| Crystal | Symmetry | Case | Functional | Remark | Result |
|---|---|---|---|---|---|
| CaAlGe$_2$ | P$\bar{3}$m1, #164 | (10$\bar{1}$0) slab | DFT (r2SCAN) | - | vacuum work function 3.03 eV |
| β-ditantalum nitride | - | (0001) slab | DFT (r2SCAN) | - | vacuum work function 4.85 eV |
| Sr4In6O13 | Iba2 | - | hybrid DFT (HSE06) | - | cell volume per atom 14.9 Å³/atom |
| Ru$_2$Sn$_3$ | I$\bar{4}$2m, #121 | - | DFT (r2SCAN) | - | formation energy from the elements 0.03 eV/atom |
| MgIn2GeN4 | I-42m | - | optB86b-vdW | - | net magnetization 0.00 μB per atom |
| Lu5Si4 | P41212 | - | DFT (r2SCAN) | - | formation energy from the elements -0.79 eV/atom |
| CuTa2S4 | Pnma | - | r²SCAN+D4 | - | net magnetization 0.00 μB per atom |
| ScGa$_3$Nb$_{12}$O$_{36}$ | Cm, #8 | - | r²SCANh | - | computed E$_g$^SOC 3.93 eV; density 5.14 g/cm^3; E$_{compound}$ − E$_{competing}$ phases 87 meV/atom |
| AgCd2GaSe2S2 | Fmm2 | - | hybrid DFT (HSE06) | - | computed band gap 1.80 eV |
| Ba$_{24}$Sr$_7$GeO$_{32}$ | R3m, #160 | - | DFT (r2SCAN) | - | K$_0$ 71 GPa |
| K2TeO4 | I4/mmm | - | DFT (r2SCAN) | - | formation energy from the elements -1.54 eV/atom |
| TaV$_3$C$_2$ | Imma, #74 | (001) slab | DFT (r2SCAN) | - | vacuum work function 3.63 eV |
| Sc$_7$ZrB$_{16}$ | P6/mmm, #191 | Zr in dilute solid solution | DFT (r2SCAN) | - | dopant heat of solution ΔH$_{sol}$ -3.12 eV; dopant solution enthalpy ΔH$_{sol}$ at the solid solubility limit 0.08 eV; ΔV per solute atom 0.8 Å³ |
| HgCd$_7$Al$_8$Sb$_8$Te$_8$ | P1, #1 | (2$\bar{1}$5) slab | DFT (r2SCAN) | - | surface formation energy 0.41 J/m2 |
| shortite Na$_2$Ca$_2$(CO$_3$)$_3$ | - | (010) slab | band alignment in G0W0 (on r²SCAN's bands) | a learned potential puts a cut that couldn't be used 0.07 J/m² lower | G0W0 ionization potential 7.65 eV; E$_{vac}$ − E$_{CBM}$ (G0W0, most stable face) -0.58 eV |
| Zr$_4$Os$_2$C | Fd$\bar{3}$m, #227 | - | DFT (r2SCAN) | - | density 10.40 g/cm^3; E$_{compound}$ − E$_{competing}$ phases 97 meV/atom; atomization energy per atom 7.24 eV/atom; density of states at the Fermi energy 0.58 per eV per atom |
| Nd$_2$Nb$_3$Si$_4$ | P2$_1$/c, #14 | - | DFT (r2SCAN) | - | cell volume per atom 18.9 Å³/atom |
| Fe$_5$Pd$_7$ | C2/m, #12 | - | DFT (r2SCAN) | - | cell volume per atom 14.0 Å³/atom |
| L12 YPd$_3$ | Pm$\bar{3}$m, #221 | (221) slab | DFT (r2SCAN) | - | vacuum work function 3.87 eV |
| vasilite (Pd$_{16}$S$_7$) | - | (111) slab | RPBE | - | H adsorption energy (RPBE) -0.22 eV; OH adsorption energy (RPBE) 0.47 eV; RPBE adsorption energy difference ΔE_H − ΔE_OH -0.69 eV |
| Mo7CS16 | Cm | - | hybrid DFT (HSE06) | - | computed band gap 0.60 eV |
| MgZr(SO$_4$)$_3$ | R$\bar{3}$, #148 | - | r²SCAN+U, scaled to measurement | - | r2SCAN+U-derived photon energy of Mn(II) emission 2.07 eV |
| Gd$_3$TlO | Pm$\bar{3}$m, #221 | (221) slab | r²SCAN+rVV10 | - | vacuum work function 3.28 eV |
| AgCuCdSiTe4 | I-4 | In on Si's site | a hydrogen-like model (on r²SCAN+rVV10's band mass) | a hydrogen-like estimate | acceptor level above the VBM 0.04 eV; ionization energy of the deepest defect level, measured from the nearer band edge 0.04 eV |
| Rb4HgSe3 | Cc | - | hybrid DFT (HSE06) | - | computed band gap 2.49 eV |
| Au$_8$Ga | Immm, #71 | - | DFT (r2SCAN) | - | cell volume per atom 17.4 Å³/atom |
| KAgZrS$_3$ | Cmcm, #63 | - | r²SCAN+rVV10 | - | K$_0$ 43 GPa |
| PbGe$_7$ | P$\bar{4}$3m, #215 | (310) slab | DFT (r2SCAN) | - | surface formation energy 0.89 J/m2 |
| Mg$_2$CdSe$_3$ | Cmc2$_1$, #36 | - | G₀W₀@r²SCAN (with r²SCAN's spin-orbit coupling added) | - | minimum vertical band gap from one-shot GW with spin-orbit coupling 3.48 eV; computed E$_g$,dir − E$_g$ (G0W0+SOC) 0.00 eV |
| Rb3TlO3 | P21/c | O vacancy | the study of a defect (r²SCAN, against HSE06's band edges) | - | formation energy of V_O at midgap in the O-poor limit 0.16 eV |
| zirconia (ZrO$_2$) | Pca2$_1$, #29 | Ti$_\text{Zr}$ | the study of a defect (r²SCAN, against HSE06's band edges) | - | energy of formation of the defect with the Fermi energy at the gap centre, in the growth limit that favours it 0.70 eV |
| Ag$_2$PbHgSe$_2$S$_2$ | C2, #5 | - | r²SCAN+rVV10 | - | K$_0$ 40 GPa |